Within r2SCAN meta-GGA, Co5Si3 (P63/mcm) is found to have a formation enthalpy of -0.3 eV/atom. monoclinic Sr5C4S (Cm) was studied in r2SCAN meta-GGA, where its cell volume per atom equals 28 Å^3/atom. Within r2SCAN meta-GGA, monoclinic GaCr5S8 (Cm) is found to have a me*[010] of 1.3 m0, an electron effective mass at 6° from the a axis of 8.5 m0 and an electron effective mass at 6° from c* of 23 m0. Within r2SCAN meta-GGA, orthorhombic HfCu2Zn10 (Fmmm) is found to have a mean Bader effective charge QB of Hf of 1.52 e, a mean Bader effective charge QB of Cu of -0.29 e and a mean Bader effective charge QB of Zn of -0.09 e. half-Heusler TiIrSb (F-43m) was studied in r2SCAN meta-GGA, where its K0 equals 172 GPa. Within r2SCAN meta-GGA, LaCuSb (P-6m2) is found to have a CIELAB lightness of 68, a colour parameter a* of 8, a color parameter b* of -1 and a C* of 8. Within r2SCAN meta-GGA, Sr2ZnF6 (P21/c) is found to have a shear modulus G of 22.8 GPa, an elastic modulus of 58.4 GPa, a lateral contraction ratio ν of 0.28, a density ρ of 4.42 g/cc, a modulus of hydrostatic compression of 39.0 GPa and an AU of 1.2. langasite-type La3Ga5SnO14 was studied in r2SCAN meta-GGA, where its DOS effective mass md* of the conduction band equals 0.42 m0, its conduction-band effective DOS at 300 K equals 6.9e+18 cm^-3, its CB1–CB2 separation equals 1.24 eV, its effective mass of holes equals 4.5 m0, its density of states effective mass of holes equals 7.5 m0 and its valence band effective density of states Nv at 300 K equals 5.2e+20 cm^-3.